Computed values

amorphous SiO2 surface with a coverage of 4.1 OH/nm², etch step (*O)2SiF2 + NH3(g) → (*O)SiF2(NH2) + *OH (NH3 breaking the Si-O back bond; once the site has reacted with 1 HF), at the Si atom initially bonded to two F (1.57, 1.58 Å) and two O (1.59, 1.61 Å), 1.59 Å bond cleaved, 1.45 nm² surface cell | HSE06-D3(BJ)//r2SCAN+rVV10 (remark: one patch of a glass that a learned potential made; one site of one small amorphous model; other bonds change too; the saddle covers only part of the step; the surface is metastable, as it has a lower form) | calculated gap of the thin slab with its surface states (at the transition state) 6.46 eV